DFT results

yttrium zirconium nickel boride YZrNi8B2 [P6/mmm] / r2SCAN / enthalpy of formation: -0.5 eV atom⁻¹
lithium strontium antimonide LiSrSb [Pnma] / r2SCAN / enthalpy of formation: -1.1 eV atom⁻¹